Computed values

| formula | case | functional | remark | N_s↑ − N_s↓ in the atom's PAW sphere [electrons] |
|---|---|---|---|---|
| a-InGaZnO4 at a low density of 4.75 g/cm³ | H atom (neighbours Zn at 1.77 Å (which has 3 O), In at 1.88 Å (4 O); nearest O at 2.80 and 2.83 Å) at an O vacancy with one H 3.1 Å away (charge 0; as H on metal; the missing O was bonded to 1 In, 1 Ga and 1 Zn; the metals nearest to the vacant site are In at 1.7 Å, Zn at 2.2 Å, Zn at 3.2 Å, In at 3.4 Å and Ga at 3.4 Å) | r2SCAN | a learned potential made the glass; this form is never the stable one in HSE06 | 0.007 |